{"compound": "InGaZnO4 (amorphous)", "system": "one Kr atom, closest guest–host pair Kr···Zn at 2.53 Å, in one cell's bottleneck centred 0.84 Å from the nearest atom of the glass without the guest", "method": "rev-vdW-DF2 on r2SCAN+rVV10 geometries", "remark": "not checked against measurements; a learned potential made the glass; bonds of the glass change; the gas only turns or shifts at the saddle; one of the path's saddles is unconfirmed, so the barrier may be too low; a lower path may be missing", "activation energy of permeability (peak of the lowest-barrier path across the glass, gas-phase reference) [eV]": 5.22, "E_a for diffusion (highest transition state on the easiest route through the glass vs. the most stable site) [eV]": 2.76}
{"compound": "HfAl2O5 (amorphous)", "system": "one H2 molecule, closest guest–host pair H···O at 1.74 Å, in one cell's bottleneck centred 1.61 Å from the nearest atom of the glass without the guest", "method": "r2SCAN on r2SCAN+rVV10 geometries", "remark": "not checked against measurements; a learned potential made the glass; bonds of the glass change; for the intact gas, which may also react with the glass; one of the path's saddles is unconfirmed, so the barrier may be too low", "activation energy of permeability (peak of the lowest-barrier path across the glass, gas-phase reference) [eV]": 2.37, "E_a for diffusion (highest transition state on the easiest route through the glass vs. the most stable site) [eV]": 2.01}
{"compound": "amorphous SiOₓ with x = 1.5 (modelled as Si44O66)", "system": "one triplet O2 molecule", "method": "r2SCAN on r2SCAN+rVV10 geometries", "remark": "not checked against measurements; the glass is a bond-switching model; the search can miss sites where the gas takes an electron or reacts", "median percolation barrier for permeation through 5 glass cells, each measured from the free gas [eV]": 0.83, "median diffusion barrier over 5 cells (highest point on the lowest-barrier path through the glass, relative to the lowest-energy site) [eV]": 0.92}
{"compound": "TiSi2O6 (amorphous)", "system": "one Xe atom, at one cell's bottleneck, in a ring of 2 Ti, 5 Si and 7 O atoms, centred 1.53 Å from the nearest atom of the undisturbed glass, closest contact Xe to Ti 2.74 Å", "method": "r2SCAN+rVV10", "remark": "not checked against measurements; a learned potential made the glass; bonds of the glass change", "activation energy of permeability (peak of the lowest-barrier path across the glass, gas-phase reference) [eV]": 2.59, "E_a for diffusion (highest transition state on the easiest route through the glass vs. the most stable site) [eV]": 2.93, "zero-point energy correction to the permeation barrier [eV]": 0.02}
{"compound": "borosilicate glass with an atomic ratio B:Si = 4:15 (modeled as Si30B8O72)", "system": "one NH3 molecule, at one cell's bottleneck, in a ring of 7 Si, 1 B and 8 O atoms, centred 1.77 Å from the nearest atom of the undisturbed glass, closest contact H to O 2.14 Å", "method": "PBE0-D3(BJ) on r2SCAN+rVV10 geometries", "remark": "not checked against measurements; the glass is a bond-switching model; a lower path may be missing", "activation energy of permeability (peak of the lowest-barrier path across the glass, gas-phase reference) [eV]": 0.44, "E_a for diffusion (highest transition state on the easiest route through the glass vs. the most stable site) [eV]": 1.67}
{"compound": "hydrogenated amorphous silicon, with 10% H (modelled as H12Si108)", "system": "one H2 molecule, at one cell's bottleneck, in a ring of 13 Si atoms, centred 1.4 Å from the nearest atom of the undisturbed glass, closest contact H to H 1.62 Å", "method": "PBE0-D3(BJ) on r2SCAN+rVV10 geometries", "remark": "not checked against measurements; a learned potential made the glass; for the intact gas, which may also react with the glass", "activation energy of permeability (peak of the lowest-barrier path across the glass, gas-phase reference) [eV]": 0.71, "E_a for diffusion (highest transition state on the easiest route through the glass vs. the most stable site) [eV]": 0.78}
{"compound": "Zr2Al2O7 (amorphous)", "system": "one Kr atom, closest guest–host pair Kr···O at 2.47 Å, in one cell's bottleneck centred 0.98 Å from the nearest atom of the glass without the guest", "method": "r2SCAN on r2SCAN+rVV10 geometries", "remark": "not checked against measurements; a learned potential made the glass; bonds of the glass change; what the saddle joins is unconfirmed; the barrier is only a lower bound for its path; a lower path may be missing", "activation energy of permeability (peak of the lowest-barrier path across the glass, gas-phase reference) [eV]": 6.40, "E_a for diffusion (highest transition state on the easiest route through the glass vs. the most stable site) [eV]": 4.06}
{"compound": "amorphous SiOₓ with x = 1.75 (modelled as Si40O70)", "system": "one He atom, at one cell's bottleneck, in a ring of 7 Si and 6 O atoms, centred 2.45 Å from the nearest atom of the undisturbed glass, closest contact He to O 2.52 Å", "method": "PBE0-D3(BJ) on r2SCAN+rVV10 geometries", "remark": "not checked against measurements; the glass is a bond-switching model", "activation energy of permeability (peak of the lowest-barrier path across the glass, gas-phase reference) [eV]": 0.06, "E_a for diffusion (highest transition state on the easiest route through the glass vs. the most stable site) [eV]": 0.12}
{"compound": "La2Si2O7 (amorphous)", "system": "one H2 molecule, at one cell's bottleneck, in a ring of 2 La, 3 Si and 5 O atoms, centred 1.76 Å from the nearest atom of the undisturbed glass, closest contact H to O 1.96 Å", "method": "PBE0-D3(BJ) on r2SCAN+rVV10 geometries", "remark": "not checked against measurements; a learned potential made the glass; a structure isn't fully relaxed; the top is approximate, as no saddle converged", "activation energy of permeability (peak of the lowest-barrier path across the glass, gas-phase reference) [eV]": 0.88, "E_a for diffusion (highest transition state on the easiest route through the glass vs. the most stable site) [eV]": 0.87}
{"compound": "ZrSiO4 (amorphous)", "system": "one H2 molecule, at one cell's bottleneck, in a ring of 2 Zr, 3 Si and 5 O atoms, centred 1.96 Å from the nearest atom of the undisturbed glass, closest contact H to O 2.12 Å", "method": "rev-vdW-DF2 on r2SCAN+rVV10 geometries", "remark": "not checked against measurements; a learned potential made the glass", "activation energy of permeability (peak of the lowest-barrier path across the glass, gas-phase reference) [eV]": 0.90, "E_a for diffusion (highest transition state on the easiest route through the glass vs. the most stable site) [eV]": 0.95}
{"compound": "phosphorus-doped oxide (PSG) with 1 P per 8 Si (Si32P4O74 cell)", "system": "one Kr atom, at one cell's bottleneck, in a ring of 9 Si, 1 P and 10 O atoms, centred 1.37 Å from the nearest atom of the undisturbed glass, closest contact Kr to O 2.73 Å", "method": "r2SCAN on r2SCAN+rVV10 geometries", "remark": "not checked against measurements; the glass is a bond-switching model", "activation energy of permeability (peak of the lowest-barrier path across the glass, gas-phase reference) [eV]": 1.82, "E_a for diffusion (highest transition state on the easiest route through the glass vs. the most stable site) [eV]": 1.87}
{"compound": "silicon-rich hydrogenated amorphous silicon nitride (SiN:H) with 13% H (modelled as Si52N56H16)", "system": "one NH3 molecule, at one cell's bottleneck, centred 1.72 Å from the nearest atom of the undisturbed glass, closest contact N to Si 1.77 Å", "method": "r2SCAN on r2SCAN+rVV10 geometries", "remark": "not checked against measurements; the glass is a bond-switching model; bonds of the glass change; for the intact gas, which may also react with the glass; the gas reacts beyond the saddle; a lower path may be missing", "activation energy of permeability (peak of the lowest-barrier path across the glass, gas-phase reference) [eV]": 3.60, "E_a for diffusion (highest transition state on the easiest route through the glass vs. the most stable site) [eV]": 1.48}
{"compound": "Sc2O3 (amorphous)", "system": "one N2 molecule, at one cell's bottleneck, in a ring of 4 Sc and 4 O atoms, centred 1.25 Å from the nearest atom of the undisturbed glass, closest contact N to O 2.25 Å", "method": "r2SCAN on r2SCAN+rVV10 geometries", "remark": "not checked against measurements; a learned potential made the glass; bonds of the glass change; for the intact gas, which may also react with the glass; one of the path's saddles is unconfirmed, so the barrier may be too low; a lower path may be missing", "activation energy of permeability (peak of the lowest-barrier path across the glass, gas-phase reference) [eV]": 4.23, "E_a for diffusion (highest transition state on the easiest route through the glass vs. the most stable site) [eV]": 2.86}
{"compound": "GeO2 (amorphous)", "system": "one Ar atom, at one cell's bottleneck, in a ring of 7 Ge and 7 O atoms, centred 2.36 Å from the nearest atom of the undisturbed glass, closest contact Ar to O 2.77 Å", "method": "r2SCAN+rVV10", "remark": "not checked against measurements; a learned potential made the glass", "activation energy of permeability (peak of the lowest-barrier path across the glass, gas-phase reference) [eV]": 0.55, "E_a for diffusion (highest transition state on the easiest route through the glass vs. the most stable site) [eV]": 0.79, "zero-point energy correction to the permeation barrier [eV]": 0.02}
{"compound": "Ta2O5 (amorphous)", "system": "one Kr atom, at one cell's bottleneck, in a ring of 8 Ta and 8 O atoms, centred 1.63 Å from the nearest atom of the undisturbed glass, closest contact Kr to O 2.58 Å", "method": "PBE0-D3(BJ) on r2SCAN+rVV10 geometries", "remark": "not checked against measurements; a learned potential made the glass; bonds of the glass change", "activation energy of permeability (peak of the lowest-barrier path across the glass, gas-phase reference) [eV]": 3.64, "E_a for diffusion (highest transition state on the easiest route through the glass vs. the most stable site) [eV]": 3.07}
{"compound": "MgSiO3 (amorphous)", "system": "one triplet O2 molecule, at one cell's bottleneck, in a ring of 4 Mg, 2 Si and 6 O atoms, centred 1.98 Å from the nearest atom of the undisturbed glass, closest contact O to Mg 2.11 Å", "method": "PBE0-D3(BJ) on r2SCAN+rVV10 geometries", "remark": "not checked against measurements; a learned potential made the glass; bonds of the glass change; the search can miss sites where the gas takes an electron or reacts; counted from a lower form of the glass; the gas is partly an ion, which semilocal DFT favours", "activation energy of permeability (peak of the lowest-barrier path across the glass, gas-phase reference) [eV]": 2.40, "E_a for diffusion (highest transition state on the easiest route through the glass vs. the most stable site) [eV]": 2.55}
{"compound": "LaAlO3 (amorphous)", "system": "one Ne atom, at one cell's bottleneck, in a ring of 2 Al, 2 La and 4 O atoms, centred 1.35 Å from the nearest atom of the undisturbed glass, closest contact Ne to O 2.32 Å", "method": "PBE0-D3(BJ) on r2SCAN+rVV10 geometries", "remark": "not checked against measurements; a learned potential made the glass; bonds of the glass change; the top is approximate, as no saddle converged", "activation energy of permeability (peak of the lowest-barrier path across the glass, gas-phase reference) [eV]": 2.09, "E_a for diffusion (highest transition state on the easiest route through the glass vs. the most stable site) [eV]": 1.65}
{"compound": "amorphous SnO2", "system": "one He atom, at one cell's bottleneck, in a ring of 4 Sn and 4 O atoms, centred 1.56 Å from the nearest atom of the undisturbed glass, closest contacts He to O 1.96 Å and He to O 1.98 Å", "method": "r2SCAN+rVV10", "remark": "not checked against measurements; a learned potential made the glass", "activation energy of permeability (peak of the lowest-barrier path across the glass, gas-phase reference) [eV]": 1.81, "E_a for diffusion (highest transition state on the easiest route through the glass vs. the most stable site) [eV]": 1.38, "zero-point energy correction to the permeation barrier [eV]": 0.09}
{"compound": "Nb2O5 (amorphous)", "system": "one H2O molecule, closest guest–host pair H···O at 1.69 Å, in one cell's bottleneck centred 1.93 Å from the nearest atom of the glass without the guest", "method": "r2SCAN on r2SCAN+rVV10 geometries", "remark": "not checked against measurements; a learned potential made the glass; for the intact gas, which may also react with the glass", "activation energy of permeability (peak of the lowest-barrier path across the glass, gas-phase reference) [eV]": 0.33, "E_a for diffusion (highest transition state on the easiest route through the glass vs. the most stable site) [eV]": 1.41}
{"compound": "Al3O3N (amorphous)", "system": "one Ne atom, at one cell's bottleneck, in a ring of 5 Al, 1 N and 4 O atoms, centred 1.8 Å from the nearest atom of the undisturbed glass, closest contact Ne to O 2.22 Å", "method": "rev-vdW-DF2 on r2SCAN+rVV10 geometries", "remark": "not checked against measurements; a learned potential made the glass; bonds of the glass change", "activation energy of permeability (peak of the lowest-barrier path across the glass, gas-phase reference) [eV]": 2.28, "E_a for diffusion (highest transition state on the easiest route through the glass vs. the most stable site) [eV]": 1.29}
{"compound": "TiO2 (amorphous)", "system": "one N2 molecule, closest guest–host pair N···O at 2.17 Å, in one cell's bottleneck centred 1.57 Å from the nearest atom of the glass without the guest", "method": "r2SCAN on r2SCAN+rVV10 geometries", "remark": "not checked against measurements; a learned potential made the glass; bonds of the glass change; the gas only turns or shifts at the saddle; the barrier is only a lower bound for its path; a lower path may be missing", "activation energy of permeability (peak of the lowest-barrier path across the glass, gas-phase reference) [eV]": 4.70, "E_a for diffusion (highest transition state on the easiest route through the glass vs. the most stable site) [eV]": 3.56}
{"compound": "Y2Si2O7 (amorphous)", "system": "one Ne atom", "method": "r2SCAN on r2SCAN+rVV10 geometries", "remark": "not checked against measurements; a learned potential made the glass", "median percolation barrier for permeation through 5 glass cells, each measured from the free gas [eV]": 2.07, "median diffusion barrier over 5 cells (highest point on the lowest-barrier path through the glass, relative to the lowest-energy site) [eV]": 1.97}
{"compound": "amorphous SiO2 with one OH group per six Si atoms (Si36O75H6 model)", "system": "one NO molecule, at one cell's bottleneck, in a ring of 6 Si and 6 O atoms, centred 1.96 Å from the nearest atom of the undisturbed glass, closest contact N to O 2.40 Å", "method": "r2SCAN+rVV10", "remark": "not checked against measurements; the glass is a bond-switching model; the search can miss sites where the gas takes an electron or reacts", "activation energy of permeability (peak of the lowest-barrier path across the glass, gas-phase reference) [eV]": 0.99, "E_a for diffusion (highest transition state on the easiest route through the glass vs. the most stable site) [eV]": 1.33, "zero-point energy correction to the permeation barrier [eV]": 0.06}
{"compound": "GeSe2 (amorphous)", "system": "one HF molecule, at one cell's bottleneck, in a ring of 10 Ge and 10 Se atoms, centred 2.55 Å from the nearest atom of the undisturbed glass, closest contact H to Se 2.11 Å", "method": "PBE0-D3(BJ) on r2SCAN+rVV10 geometries", "remark": "not checked against measurements; a learned potential made the glass", "activation energy of permeability (peak of the lowest-barrier path across the glass, gas-phase reference) [eV]": 0.04, "E_a for diffusion (highest transition state on the easiest route through the glass vs. the most stable site) [eV]": 0.42}